Calculated properties

| Compound | Space group | Case | Method | Calculated band gap [eV] | experiment |
|---|---|---|---|---|---|
| Hf2N2O | I4/mmm | - | HSE06 | 3.04 | - |
| Ba2LiMgAu4Zn4 | C2/m | - | r2SCAN+rVV10 | 0.00 | - |
| wurtzite AlAs | P63mc | +2.4% uniaxial strain along [0001] | QSGW | 2.55 | unstrained AlAs (F-43m): band gap 2.17 eV (indirect, approximate) |
| MgGaAlSeS2Te | P1 | - | HSE06 | 2.95 | - |
| RbIr2As2 | I4/mmm | - | HSE06 | 0.00 | - |
| GeH3Cl | Cmc21 | at 6 GPa | HSE06+D3 | 5.77 | - |
| BaSr2Ga3Sn3H3 | R3 | - | rev-vdW-DF2 | 0.36 | - |
| Cs4Li4Te3Se | I4mm | - | optB88-vdW | 2.20 | - |